According to MGGAC, SrMg2P2O8 (#148) (remark: doubtful) has a hole mass (harmonic mean over directions) of 2.521 m_e.
At the r2SCAN+D4 level, In2GaAlSb4 (#38) (remark: doubtful: the gap is so narrow that the bands may be inverted) shows a hole mass (harmonic mean over directions) of 0.058 m_e.
At the TASK level, Ca2TeCl2 (#164) (remark: doubtful) shows a hole mass (harmonic mean over directions) of 0.726 m_e.
At the HLE17 level, LiAgIn2Se4 (#82) shows a hole mass (harmonic mean over directions) of 0.652 m_e.